## cubic LiZrCoSi (No. 216)
HSEsol results
mean electron effective mass: 1.25 electron masses

## cubic Mg4La4CdAg3In4 (No. 215)
HSE06 results
formation energy: -0.43 eV per atom

## rhombohedral In4GaSb5 (No. 166)
PET-MAD-S 1.6 (machine-learned potential) results
remark: without LO-TO splitting
highest zone-center phonon frequency: 115 cm⁻¹

## monoclinic BaSnTi2O6 (No. 8)
GGA-PBEsol results
remark: doubtful: it relaxed to a cell whose proportions differ from the given one's by over 8%
lowest optical phonon at the zone centre (negative if imaginary): -38.82 cm⁻¹